Calculated properties

Compound	Symmetry	System	Theory	Wavenumber below which modes carry 90% of the heat in a polycrystal with 100 nm grains [cm-1]
CaNiP4O12	C2/c	temp. 300 K	r2SCAN+U	223
CdP2O6	C2/c	temp. 300 K	r2SCAN	216